Calculated properties

compound, space group, case, theory, remark, result
cobalt boride (Co2B), I4/mcm, absolute temperature 300 K, r²SCAN, -, frequency at 50% cumulative lattice thermal conductivity 109 1/cm; frequency at 90% cumulative lattice thermal conductivity 233 1/cm
PtGeSe3, C2/m, -, r2SCAN + spin-orbit coupling, "The undoped crystal's own electrons and holes change the coefficient by 10 μV/K or more up to 10¹⁸ per cm³ at 900 K, and the second set's often at heavier doping and lower temperature too. Those values hang on the gap, and on giving electrons and holes the same relaxation time. r2SCAN usually makes a gap too narrow. HSE06 gives these bands a gap of 1.34 eV", largest principal value of the undoped σ/τ tensor at 600 K 0.0017 ×10¹⁸ per Ω m s; largest principal value of the undoped σ/τ tensor at 900 K 0.039 ×10¹⁸ per Ω m s; second-largest eigenvalue of the σ/τ tensor at zero doping and 600 K 0.0015 ×10¹⁸ per Ω m s; second-largest eigenvalue of the σ/τ tensor at zero doping and 900 K 0.035 ×10¹⁸ per Ω m s; undoped σ/τ along the least conducting axis at 600 K 0.0010 ×10¹⁸ per Ω m s; undoped σ/τ along the least conducting axis at 900 K 0.029 ×10¹⁸ per Ω m s
mercury zinc sulfide (Hg2ZnS3), P3m1, -, r2SCAN + spin-orbit coupling, "The undoped crystal's own electrons and holes change the coefficient by 10 μV/K or more up to 10¹⁹ per cm³ at 600 K and up to 10¹⁹ at 900 K, and the second set's often at heavier doping and lower temperature too. Those values, of which some even have their sign reversed, hang on the gap, and on giving electrons and holes the same relaxation time. r2SCAN usually makes a gap too narrow. HSE06 gives these bands a gap of 0.97 eV", Seebeck coefficient α at 300 K without doping -467 uV/K; Seebeck coefficient α at 600 K without doping -229 uV/K; Seebeck coefficient α at 900 K without doping -159 uV/K
chalcopyrite AgInSe2, I-42d, CB electrons, HSE06 + spin-orbit coupling, -, maximum PF/τ at 300 K 1.2 ×10¹⁰ W/(m K² s); maximum PF/τ at 600 K 3.3 ×10¹⁰ W/(m K² s); maximum PF/τ at 900 K 6.0 ×10¹⁰ W/(m K² s)
magnesium zinc telluride (MgZn4Te5), P3m1, -, HSE, -, electronic dielectric constant 6.73; refraction index 2.59; birefringence magnitude 0.002; below-bandgap Fresnel reflectance 0.197; optical polarizability 45.6 Å³ per formula unit
Rb3Sn2(SO4)2Cl3, C2/m, -, r²SCAN, -, energy above the convex hull 42 meV per atom; cohesive energy of the solid 4.05 eV/atom; density ρ 3.41 g/cm^3; E_form (SOC) -1.756 eV/atom
niobium iridium indium antimonide (Nb2Ir2InSb), I-42d, -, r²SCAN, -, "frequency of the strongest IR mode 192 1/cm; band strength A of the most intense IR absorption 1747 km/mol; sum of infrared (IR) band intensities 2707 km/mol; ω_LO,max 245 1/cm"
MgZn7Se8, F-43m, -, r²SCAN, -, dE_g/dT due to thermal expansion at 300 K -0.08 meV/K; thermal-expansion term of the zero-point band-gap renormalisation -18 meV; implicit (lattice dilation) shift of E_g at 300 K from its static-lattice value -31 meV